Calculated properties

When Fm-3m LaMg3(100) on P63/mmc BN(0001), fit 2 is calculated with r²SCAN+rVV10 with HSE06 band edges (remark: this method failed a lab check: a barrier's change between two metals on one substrate), the electron barrier is 1.12 eV and the hole barrier is 4.40 eV. We ran r²SCAN+rVV10 with HSE06 band edges on a La (0001) (P6₃/mmc)/YTaO₄ (001) (P2/c) Schottky contact (remark: this method failed a lab check: a barrier's change between two metals on one substrate) and found that its electron barrier is 0.625 eV and its hole barrier is 5.01 eV. When a WP₂ (010) (Cmc2₁)/InSe (0001) (P6₃/mmc) Schottky contact is calculated with r²SCAN+rVV10 with HSE06 band edges (remark: this method failed a lab check: a barrier's change between two metals on one substrate), the electron barrier is 0.237 eV and the hole barrier is 0.885 eV. When Re/Ga₂AsP (001) is calculated with r²SCAN with HSE06 band edges (remark: this method failed a lab check: a barrier's change between two contacts on one III–V crystal; this method failed a lab check: a barrier's change between two nitrides or other such compounds on Si or Ge), the electron barrier is 0.996 eV and the hole barrier is 0.812 eV. We ran r²SCAN+rVV10 with HSE06 band edges on 1L GaTe contacted by Bi (0001) (remark: this method failed a lab check: a barrier's change between two contacts, against spectra) and found that its electron barrier is 0.475 eV and its hole barrier is 1.65 eV. We ran r²SCAN+rVV10 with HSE06 band edges on a TiRu (110) (Pm3̄m)/BaSb₂O₆ (101̄1) (P3̄1m) Schottky contact (remark: this method failed a lab check: a barrier's change between two metals on one substrate) and found that its electron barrier is 0.688 eV and its hole barrier is 4.18 eV. When a HfSiS (001) (P4/nmm)/Rb₂ZnCl₄ (001) (Pnma) Schottky contact is calculated with r²SCAN+rVV10 with HSE06 band edges (remark: this method failed a lab check: a barrier's change between two metals on one substrate), the electron barrier is 2.28 eV and the hole barrier is 3.69 eV. When Fm-3m LaBi(100) on Cm AlGa3N4(010) [wurtzite (11-20)] is calculated with r²SCAN+rVV10 with HSE06 band edges (remark: this method failed a lab check: a barrier's change between two metals on one substrate), the electron barrier is 1.29 eV and the hole barrier is 2.44 eV. When an Ag (111) (Fm3̄m)/Ta₂O₅ (100) (C2/c) Schottky contact is calculated with r²SCAN+rVV10 with HSE06 band edges (remark: this method failed a lab check: a barrier's change between two metals on one substrate), the electron barrier is 0.273 eV and the hole barrier is 4.41 eV. When Pnma IrSi(011) on I41/a BaMoO4(101) is calculated with r²SCAN+rVV10 with HSE06 band edges (remark: this method failed a lab check: a barrier's change between two metals on one substrate), the electron barrier is 0.856 eV and the hole barrier is 4.67 eV. We ran r²SCAN+rVV10 with HSE06 band edges on P4/mbm YB4(001) on P2/c ScNbO4(010) (remark: this method failed a lab check: a barrier's change between two metals on one substrate) and found that its electron barrier is 0.403 eV and its hole barrier is 4.73 eV. When a Nb₃Au (110) (Pm3̄n)/Ca₂Al₂O₅ (010) (Ima2) Schottky contact is calculated with r²SCAN+rVV10 with HSE06 band edges (remark: this method failed a lab check: a barrier's change between two metals on one substrate), the electron barrier is 1.21 eV and the hole barrier is 4.07 eV. We ran r²SCAN+rVV10 with HSE06 band edges on Fm-3m Ag(111) on Pnma SrTa2O6(100) (remark: this method failed a lab check: a barrier's change between two metals on one substrate) and found that its electron barrier is 0.474 eV and its hole barrier is 4.33 eV. We ran r²SCAN+rVV10 with HSE06 band edges on a NbB (010) (Cmcm)/BiVO₄ (010) (C2/c) Schottky contact (remark: this method failed a lab check: a barrier's change between two metals on one substrate) and found that its electron barrier is 0.282 eV and its hole barrier is 2.86 eV. When a Ti₆Ge₅ (110) (Ibam)/Na₂PtO₂ (011) (Immm) Schottky contact is calculated with r²SCAN+rVV10 with HSE06 band edges (remark: this method failed a lab check: a barrier's change between two metals on one substrate), the electron barrier is 1.18 eV and the hole barrier is 2.01 eV. We ran r²SCAN+rVV10 with HSE06 band edges on a NbRh₃ (110) (Pm3̄m)/La₂Zr₂O₇ (110) (Fd3̄m) Schottky contact (remark: this method failed a lab check: a barrier's change between two metals on one substrate) and found that its electron barrier is 1.65 eV and its hole barrier is 3.90 eV.